Computed values

| formula | case | theory | remark | result |
|---|---|---|---|---|
| SiO2 on GaN(1-100) | Si atom (bonded to 3 O at 1.62 to 1.66 Å and 1 Si at 2.44 Å; 1.4 Å from the defect's centre; 5.7 Å into the amorphous SiO2 from the interface) at an O vacancy (charge 0; 5.5 Å into the amorphous SiO2 from the interface) in a stack | HSE06 ΔSCF | atoms' shifts narrowly missed their lab check; one small model of the interface; the frozen core made Si's shifts 12% too large in test molecules | Si 2p BE shift vs. the same atom without the defect -0.52 eV |
| SiO2 on a 4H-SiC(1-100) substrate | Si atom (bonded to 2 O at 1.66 to 1.73 Å and 1 C at 1.99 Å; 2.7 Å from the defect's centre; 1.4 Å into the amorphous SiO2 from the interface) at interstitial C (charge -1; spin moment 1 μB; 0.9 Å into the 4H-SiC from the interface) in a stack | r²SCAN ΔSCF on HSE06 geometries | atoms' shifts narrowly missed their lab check; one small model of the interface; the mean of any spin-split line; includes a wider rearrangement of the stack; atoms move off their sites; the frozen core made Si's shifts 12% too large in test molecules; includes this model's interface dipole | Si 2p core-level shift relative to the mean binding energy inside defect-free 4H-SiC -1.44 eV |
| SiO2 on Si(110) | Si atom (bonded to 1 O at 1.66 Å and 3 Si at 2.32 to 2.35 Å; 4.9 Å from the defect's centre; 1.1 Å into the Si from the interface) at interstitial H (charge -1; 0.3 Å into the Si from the interface) in a stack | PBEsol ΔSCF on HSE06 geometries | atoms' shifts narrowly missed their lab check; one small model of the interface; the frozen core made Si's shifts 12% too large in test molecules | Si 2p BE shift (zero at the mean line inside defect-free Si) 0.38 eV; Si 2p binding energy shift due to initial-state effects, relative to the line averaged over the silicon interior before the defect is introduced 0.00 eV; Si 2p final-state shift, referenced to the mean peak position in the interior of the pristine Si 0.38 eV |
| monoclinic HfO2(001) on amorphous SiO2 | Si atom (bonded to 4 O at 1.59 to 1.71 Å; 2.3 Å from the defect's centre; 1.5 Å into the amorphous SiO2 from the interface) at interstitial H (charge +1; 3.3 Å into the amorphous SiO2 from the interface) in a stack | PBEsol ΔSCF on HSE06 geometries | atoms' shifts narrowly missed their lab check; one small model of the interface; the frozen core made Si's shifts 12% too large in test molecules | Si 2p BE shift vs. the same atom without the defect 1.33 eV; initial-state part of the defect-induced Si 2p BE shift (same atom, with vs. without the defect) 1.35 eV; final-state (screening) contribution to the Si 2p binding energy shift relative to the same atom in the defect-free structure -0.02 eV |
| Hf0.5Zr0.5O2/SiO2 gate stack on Si(001) | Si atom (bonded to 4 O at 1.59 to 1.69 Å; 2.5 Å from the defect's centre; 0.9 Å into the amorphous SiO2 from the SiO2/Hf0.5Zr0.5O2 interface nearest the channel's lower face) at interstitial H (charge -1; 1.6 Å into the amorphous Hf0.5Zr0.5O2 from the SiO2/Hf0.5Zr0.5O2 interface nearest the channel's lower face) in a stack | r²SCAN ΔSCF on HSE06 geometries | atoms' shifts narrowly missed their lab check; one small model of the interface; includes a wider rearrangement of the stack; the frozen core made Si's shifts 12% too large in test molecules | Si 2p BE shift vs. the same atom without the defect -0.17 eV |
| SiO2/Si0.75Ge0.25(001) system with the in-plane lattice parameter fixed to that of Si | Si atom (bonded to 3 O at 1.63 to 1.65 Å and 1 Si at 2.47 Å; 1.4 Å from the defect's centre; 5.9 Å into the amorphous SiO2 from the other interface) at an O vacancy (charge 0; 5.6 Å into the amorphous SiO2 from the interface) in a stack | r²SCAN ΔSCF on HSE06 geometries | atoms' shifts narrowly missed their lab check; one small model of the interface; the alloy is an ordered stand-in; the frozen core made Si's shifts 12% too large in test molecules | Si 2p BE shift vs. the same atom without the defect -0.63 eV |
| film of HfO2 on nitrided-SiO2/Si(001) | Si atom (bonded to 1 F at 1.60 Å, 1 O at 1.64 Å and 2 Si at 2.35 Å; bonded to the added F; 0.5 Å into the Si from the Si/SiO2 interface at the channel's lower face) at a Si dangling bond (backed by two Si and one O) with added F (charge 0; 0.2 Å into the amorphous SiO2 from the Si/SiO2 interface at the channel's lower face) in a stack | r²SCAN ΔSCF on HSE06 geometries | atoms' shifts narrowly missed their lab check; one small model of the interface; the frozen core made Si's shifts 12% too large in test molecules | Si 2p BE shift vs. the same atom without the defect 0.84 eV |
| epi-Si0.5Ge0.5 on (001) Si with no strain relaxation | Si atom (bonded to 2 Si at 2.36 to 2.48 Å and 1 Ge at 2.39 Å; 2.1 Å from the defect's centre; 6.3 Å into the Si0.5Ge0.5 from the interface) at a Si vacancy (charge 0; 7.7 Å into the Si0.5Ge0.5 from the interface) in a stack | PBEsol ΔSCF on HSE06 geometries | atoms' shifts narrowly missed their lab check; one small model of the interface; the frozen core made Si's shifts 12% too large in test molecules | Si 2p BE shift vs. the same atom without the defect 0.00 eV; initial-state part of the defect-induced Si 2p BE shift (same atom, with vs. without the defect) 0.42 eV; final-state (screening) contribution to the Si 2p binding energy shift relative to the same atom in the defect-free structure -0.42 eV |
| ZrO2/SiO2 gate stack on Si(001) | Si atom (bonded to 3 O at 1.62 to 1.67 Å and 1 Si at 2.51 Å; 1.4 Å from the defect's centre; 2.4 Å into the amorphous SiO2 from the Si/SiO2 interface at the channel's upper face) at an O vacancy (charge 0; 2.2 Å into the amorphous SiO2 from the Si/SiO2 interface at the channel's upper face) in a stack | r²SCAN ΔSCF on HSE06 geometries | atoms' shifts narrowly missed their lab check; one small model of the interface; the frozen core made Si's shifts 12% too large in test molecules; includes this model's interface dipole | Si 2p BE shift (zero at the mean line inside defect-free Si) 3.20 eV |